Cd4Zn2SeS3Te2 (C2), -3% biaxial strain in the (001) plane | PBEsol | lowest optical phonon at the zone centre (negative if imaginary) 30.86 cm⁻¹
TiNbGeC (P63mc) | PBEsol | lowest optical phonon at the zone centre (negative if imaginary) 93.82 cm⁻¹ | resistivity from phonons at 300 K (in the basal plane) 18.22 μΩ cm | resistivity from phonons at 300 K (along c) 37.05 μΩ cm | electron-phonon coupling constant λ 0.466 | electrons' mean free path at 300 K 5.600 nm
V2NbMoC3 (R3m) | PBEsol | lowest optical phonon at the zone centre (negative if imaginary) 95.39 cm⁻¹ | resistivity from phonons at 300 K (in the basal plane) 44.14 μΩ cm | resistivity from phonons at 300 K (along c) 82.58 μΩ cm | electron-phonon coupling constant λ 0.429 | electrons' mean free path at 300 K 3.185 nm
CaMgGa3 (I-4m2) | PET-OMat-S (machine-learned potential) | lowest optical phonon at the zone centre (negative if imaginary) 82.99 cm⁻¹
CaCu2P (I-4m2) | PET-OMat-S (machine-learned potential) | lowest optical phonon at the zone centre (negative if imaginary) 92.57 cm⁻¹
Mg2ZnCdSe4 (Cm), +3% biaxial strain in the (010) plane, other dimensions held | PBEsol | lowest optical phonon at the zone centre (negative if imaginary) 47.20 cm⁻¹
Y2CoPtB (P4/mmm), +3% (110) biaxial strain | HSE06 | lowest optical phonon at the zone centre (negative if imaginary) -64.96 cm⁻¹
CaCu2SiS4 (I-42m), +1.6% uniaxial strain along [100] | LDA | lowest optical phonon at the zone centre (negative if imaginary) 54.20 cm⁻¹
BaSi4O9 (C2), keeping the PbSi4O9 lattice | PBEsol | lowest optical phonon at the zone centre (negative if imaginary) 39.15 cm⁻¹ | mean electronic relative permittivity 3.163 | long-wavelength refractive index (mean over directions) 1.778
HgBeC4N4S4 (I-4) | PBEsol | lowest optical phonon at the zone centre (negative if imaginary) 35.39 cm⁻¹ | mean electronic relative permittivity 3.571 | long-wavelength refractive index (mean over directions) 1.890 | birefringence (extraordinary less ordinary index) -0.168
Lu4NO3 (Pm-3m) | SevenNet-0 (machine-learned potential) | lowest optical phonon at the zone centre (negative if imaginary) 82.66 cm⁻¹
MgCu2Ga (P4/mmm) | vdW-DF-cx | lowest optical phonon at the zone centre (negative if imaginary) 79.66 cm⁻¹